{"formula": "amorphous GaZnO_x (Ga/Zn = 2/1)", "case": "Ga atom (bonded to 4 O; 3.76 Å from the defect) at an O vacancy (charge +2; the missing O was bonded to 2 Ga and 1 Zn; nearest metals Zn at 1.9 Å, Ga at 1.9 Å, Ga at 3.0 Å, Zn at 3.3 Å and Ga at 3.5 Å)", "xc": "r²SCAN", "remark": "not checked against measurements; a learned potential made the glass; without the cell's charged background, about 0.2 eV higher per unit of positive charge; with the core hole its sign may differ", "ΔE_B(Ga 1s, initial state) with respect to the pristine-film Ga average [eV]": 0.03, "Ga 1s BE shift (initial state only, same atom, defective minus pristine) [eV]": -0.03}